Computed values

Task: estimate the r2SCAN ΔSCF on r2SCAN+rVV10 geometries result for an N atom (bonded to 2 C and Si) of intact adsorbed SiH(NMe2)3 on bare cubic TaN(100), distorted (coverage 0.65 per nm²) (remark: not checked against measurements; the thin slab distorts; the surface is metastable, as it has a lower form; the slab is probably too thin, so it may be 0.4 eV off; the hole is probably overscreened in this small cell).
Answer: chemical shift ΔEb of the N 1s core level, vacuum-referenced by adding the adsorbate-free surface's work function, relative to N bound to 2 C and Si in an isolated HSi(NMe2)3 molecule -1.03 eV and final-state (screening) part of the N 1s shift (relative to N bonded to 2 C and Si in gaseous SiH(NMe2)3, after adding the adsorbate-free surface's work function) -1.61 eV

Q: What does ωB97X-D3(BJ) give for gaseous SbCl2(NEt2)⁺ (doublet, cation of: dichloro(diethylamido)antimony) (remark: the ion is at best metastable)?
A: The net atomic charge of antimony in the Hirshfeld scheme is 0.63 e, the least positive Hirshfeld charge at a single Cl center is -0.09 e, the most positive stockholder (Hirshfeld) charge of any Cl atom is -0.07 e, the total Hirshfeld charge of the N(C2H5)2 fragment is 0.53 e, the spin population (Hirshfeld) of the antimony atom is 0.01 and the lowest Hirshfeld atomic spin density among the Cl atoms is 0.00.

Q: What does r²SCAN give for an In atom (bonded to 6 O; 3.97 Å from the defect) at interstitial H (charge -1; as H on metal; nearest metals Ga at 1.5 Å, Ga at 2.2 Å, Ga at 2.6 Å, Ga at 3.2 Å and Ga at 3.3 Å) in amorphous In-Ga oxide (In:Ga = 1:5) (remark: such values missed their lab check, which had only other elements; a learned potential made the glass; usually not the lowest form at this charge)?
A: The ¹¹⁵In nuclear quadrupole coupling constant (C_Q) is 215 MHz and the quadrupolar asymmetry parameter ηQ is 0.86.

Task: estimate the r²SCAN result for a pair made of Y at the La position and Y at the La position in hexagonal lanthanum oxide [P-3m1, trigonal] (net charge 0 e) (remark: such values missed their lab check, which had only other elements).
Answer: La 3d binding-energy shift from the defect-free crystal in the initial-state approximation (average of 2 atoms 3.3 Å from the defect center) -0.02 eV, La 3d binding-energy shift from the defect-free crystal in the initial-state approximation (average of 2 atoms 4.3 Å from the defect center) 0.08 eV, La 3d binding-energy shift from the defect-free crystal in the initial-state approximation (average of 2 atoms 4.7 Å from the defect center) -0.08 eV and La 3d binding-energy shift from the defect-free crystal in the initial-state approximation (average of 2 atoms 5.9 Å from the defect center) 0.09 eV

Q: What does r²SCAN give for an Mg atom dissolved interstitially in amorphous Na2Si2O5 (in charge state +2, mean value across supercells) (remark: a learned potential made the glass)?
A: The QTAIM charge of Mg at the transition state of migration is 1.77 e, the total spin magnetic moment at the top of the migration barrier is 0.0 Bohr magnetons, the shortest interatomic distance to Mg at the migration transition state is 1.92 angstrom and the network deformation energy of the glass in the activated state of the diffusion hop is 4.92 eV.

Task: estimate the HSE06 on r2SCAN geometries result for an O atom (bonded to 1 In and 4 Zn at 1.94 to 2.26 Å) in amorphous In-Zn oxide (In:Zn = 1:2) (defect-free, quenched sample 5) (remark: such values missed their lab check; a learned potential made the glass).
Answer: nuclear quadrupole coupling constant C_Q of ¹⁷O -1.54 MHz

Q: What does ωB97M-V/SMD//B3LYP-D4 give for the aqueous cleavage of the In-As bond of In(OH)2(H2O)-AsH2 (a cluster model of InAs) by acetic acid (3 further explicit waters, etchant at 1 mol/L, a path on which the metal first binds the new group) (remark: this method missed its lab check; the metal has fewer neighbors than in many solids, so may react far more easily than its film; the metal may hold too few waters; ωB97M-V's barriers on metals are below measured ones)?
A: The common logarithm of the transition-state theory (TST) rate per bond per second in 1 molar etchant at 25 °C is -5.5.

Task: estimate the HSE06 on r2SCAN geometries result for an In atom (bonded to 6 O; 3.89 Å from the defect) at interstitial H (charge -1; as H on metal; nearest metals In at 1.7 Å, Ga at 2.6 Å, In at 2.7 Å, Ga at 2.8 Å and Zn at 2.8 Å) in amorphous indium gallium zinc oxide with an atomic ratio of In:Ga:Zn = 1:4:1 (remark: such values missed their lab check, which had only other elements; a learned potential made the glass; usually not the lowest form at this charge; the sign means little, as η is near 1).
Answer: ¹¹⁵In nuclear quadrupole coupling constant (C_Q) 238 MHz